Formula; Symmetry; Case; Theory; Remark; Result
Ta4Rh5In; P4/mmm; (110) surface, 6.1 Å film; WC; -; DOS near EF (about ±0.2 eV) 0.804 states/eV per atom
InAuTe2; Pccm, #49; -; PET-OMat-S+D3(BJ) (machine-learned potential); doubtful: it relaxed to a cell whose proportions differ from the given one's by over 8%; formation energy -0.2 eV atom⁻¹